DFT-PBEsol gives ordered Zr0.5Ti0.5O2 [#119] ((001)-plane biaxial strain: -1%) an energy relative to the unstrained cell of 2.210 meV/atom and a mean in-plane stress, positive in tension of -2.613 GPa.

WC predicts that In3BN4 [#156] (remark: doubtful: the gap is so narrow that the bands may be crossed or inverted) has a calculated smallest direct gap of 0.126 eV.

PET-MAD-S 1.6 (machine-learned potential) gives ordered In0.5Ga0.5Sb [#166] a lowest optical phonon at the zone centre (negative if imaginary) of 60.46 cm⁻¹.

DFT (LDA) gives tin carbide [#186] a hole mass (harmonic mean over directions) of 0.253 m_e.